Computed values

compound & functional & remark & lowest-barrier direction's hop activation energy [eV] \\
\hline
single ruthenium adatom on Cu(111) whose surface layer is a quarter Pd & RPBE & not checked against measurements; the added element's arrangement is assumed & 0.165 \\